| Formula | Space group | Theory | per-axis rms displacement of Ba atoms from equilibrium at 298 K [angstrom] | per-axis rms displacement of Al atoms from equilibrium at 298 K [angstrom] | per-axis rms displacement of Ru atoms from equilibrium at 298 K [angstrom] | per-axis rms displacement of O atoms from equilibrium at 298 K [angstrom] |
|---|---|---|---|---|---|---|
| Ba2AlRuO6 | R-3m | r2SCAN | 0.077 | 0.065 | 0.054 | 0.079 |